Simulation summary

Q: What does DFT (r2SCAN) give for Al1 Co5 (C2/m)?
A: The ωp is 6.15 eV, the root-mean-square Fermi velocity is 4.38 ×10⁵ m/s, the ρ0λ product is 8.04 ×10⁻¹⁶ Ω m², the lowest Drude plasma frequency is 5.91 eV, the max. plasma freq. is 6.36 eV and the ρλ along the most favorable axis is 6.98 ×10⁻¹⁶ Ω m².

Task: estimate the DFT (r2SCAN) result for Ir1 La2 Sn3 (Cm).
Answer: ωp 2.55 eV, root-mean-square Fermi velocity 3.00 ×10⁵ m/s, ρ0λ product 24.7 ×10⁻¹⁶ Ω m², lowest Drude plasma frequency 2.36 eV, max. plasma freq. 2.83 eV and ρλ along the most favorable axis 21.5 ×10⁻¹⁶ Ω m²

Q: What does DFT (r2SCAN) give for Cu1 Fe1 Ga1 Ti1 (F4̄3m)?
A: The ωp is 3.76 eV, the root-mean-square Fermi velocity is 3.54 ×10⁵ m/s and the ρ0λ product is 13.2 ×10⁻¹⁶ Ω m².

Task: estimate the r²SCAN+rVV10 result for Br2 F1 Se1 Sr2 (Ibam).
Answer: ωp 2.80 eV, root-mean-square Fermi velocity 7.06 ×10⁵ m/s, ρ0λ product 72.4 ×10⁻¹⁶ Ω m², lowest Drude plasma frequency 0.05 eV, max. plasma freq. 4.84 eV and ρλ along the most favorable axis 24.3 ×10⁻¹⁶ Ω m²

Task: estimate the r²SCAN+rVV10 result for Mo1 Nb1 Se5 (P2₁/m).
Answer: ωp 1.93 eV, root-mean-square Fermi velocity 4.05 ×10⁵ m/s, ρ0λ product 53.8 ×10⁻¹⁶ Ω m², lowest Drude plasma frequency 0.49 eV, max. plasma freq. 3.14 eV and ρλ along the most favorable axis 20.3 ×10⁻¹⁶ Ω m²

Q: What does DFT (r2SCAN) give for YFeNiP2 (I-4m2)?
A: The ωp is 4.16 eV, the root-mean-square Fermi velocity is 5.27 ×10⁵ m/s, the ρ0λ product is 15.5 ×10⁻¹⁶ Ω m², the lowest Drude plasma frequency is 3.93 eV, the max. plasma freq. is 4.60 eV and the ρλ along the most favorable axis is 12.9 ×10⁻¹⁶ Ω m².

Task: estimate the DFT (r2SCAN) result for Ga2 Sc6 Sn1 (Immm).
Answer: ωp 1.50 eV, root-mean-square Fermi velocity 1.48 ×10⁵ m/s, ρ0λ product 36.8 ×10⁻¹⁶ Ω m², lowest Drude plasma frequency 1.49 eV, max. plasma freq. 1.50 eV and ρλ along the most favorable axis 34.9 ×10⁻¹⁶ Ω m²

Q: What does DFT (r2SCAN) give for B1 Ba2 Pd6 Sn1 (R3̄m)?
A: The ωp is 2.81 eV, the root-mean-square Fermi velocity is 3.39 ×10⁵ m/s, the ρ0λ product is 24.6 ×10⁻¹⁶ Ω m², the lowest Drude plasma frequency is 2.73 eV, the max. plasma freq. is 2.85 eV and the ρλ along the most favorable axis is 23.8 ×10⁻¹⁶ Ω m².

Q: What does r²SCAN+rVV10 give for Au1 Pd3 Te8 (C2/m)?
A: The ωp is 5.05 eV, the root-mean-square Fermi velocity is 6.65 ×10⁵ m/s, the ρ0λ product is 14.1 ×10⁻¹⁶ Ω m², the lowest Drude plasma frequency is 4.84 eV, the max. plasma freq. is 5.17 eV and the ρλ along the most favorable axis is 13.5 ×10⁻¹⁶ Ω m².

Task: estimate the DFT (r2SCAN) result for La2Rh3AuGe4 (P-4m2).
Answer: ωp 4.06 eV, root-mean-square Fermi velocity 4.49 ×10⁵ m/s, ρ0λ product 13.9 ×10⁻¹⁶ Ω m², lowest Drude plasma frequency 2.28 eV, max. plasma freq. 4.71 eV and ρλ along the most favorable axis 10.5 ×10⁻¹⁶ Ω m²

Q: What does r²SCAN+rVV10 give for Ag2 F8 Ta1 (C2/m)?
A: The ωp is 1.62 eV, the root-mean-square Fermi velocity is 3.66 ×10⁵ m/s, the ρ0λ product is 68.2 ×10⁻¹⁶ Ω m², the lowest Drude plasma frequency is 0.03 eV, the max. plasma freq. is 2.80 eV and the ρλ along the most favorable axis is 22.8 ×10⁻¹⁶ Ω m².

Task: estimate the DFT (r2SCAN) result for Co1 Nb4 Ni1 (I422).
Answer: ωp 3.37 eV, root-mean-square Fermi velocity 2.60 ×10⁵ m/s, ρ0λ product 12.2 ×10⁻¹⁶ Ω m², lowest Drude plasma frequency 3.34 eV, max. plasma freq. 3.43 eV and ρλ along the most favorable axis 12.1 ×10⁻¹⁶ Ω m²

Q: What does DFT (r2SCAN) give for B2 Co2 N3 Y3 (I4/mmm)?
A: The ωp is 2.43 eV, the root-mean-square Fermi velocity is 3.81 ×10⁵ m/s, the ρ0λ product is 33.9 ×10⁻¹⁶ Ω m², the lowest Drude plasma frequency is 1.85 eV, the max. plasma freq. is 2.68 eV and the ρλ along the most favorable axis is 27.2 ×10⁻¹⁶ Ω m².

Q: What does DFT (r2SCAN) give for As3 Pd3 Sr2 (Immm)?
A: The ωp is 3.21 eV, the root-mean-square Fermi velocity is 5.12 ×10⁵ m/s, the ρ0λ product is 26.8 ×10⁻¹⁶ Ω m², the lowest Drude plasma frequency is 2.49 eV, the max. plasma freq. is 3.67 eV and the ρλ along the most favorable axis is 20.8 ×10⁻¹⁶ Ω m².

Task: estimate the DFT (r2SCAN) result for Ga2 Ge1 Sr5 (I4/mcm).
Answer: ωp 1.74 eV, root-mean-square Fermi velocity 2.84 ×10⁵ m/s, ρ0λ product 53.4 ×10⁻¹⁶ Ω m², lowest Drude plasma frequency 1.05 eV, max. plasma freq. 2.00 eV and ρλ along the most favorable axis 41.9 ×10⁻¹⁶ Ω m²

Q: What does DFT (r2SCAN) give for Ni6 P1 Zn1 (R3̄m)?
A: The ωp is 3.98 eV, the root-mean-square Fermi velocity is 2.88 ×10⁵ m/s, the ρ0λ product is 9.94 ×10⁻¹⁶ Ω m², the lowest Drude plasma frequency is 3.88 eV, the max. plasma freq. is 4.17 eV and the ρλ along the most favorable axis is 9.69 ×10⁻¹⁶ Ω m².